{"compound": "S₄SnTi", "space_group": "I4̄", "method": "r²SCAN", "calculated widest gap near the Fermi level [eV]": 1.299, "calculated gap between filled and empty levels [eV]": 1.299}
{"compound": "Ga₃In₅S₃Se₅", "space_group": "P3m1", "system": "N dopant on a S site (site 1 of 3), 1 in every 9 substituted", "method": "rVV10", "substitution energy [eV]": 2.77}
{"compound": "α-cristobalite beryllium fluoride", "system": "neutral F interstitial, supercell of 48 atoms, under beryllium-rich conditions", "method": "HSE", "formation energy [eV]": 7.37}
{"compound": "ZrNiGe", "space_group": "P63mc", "system": "(10-10) surface, 10.6 Å film", "method": "HSEsol", "density of states within about 0.2 eV of the Fermi level [states/eV per atom]": 0.273}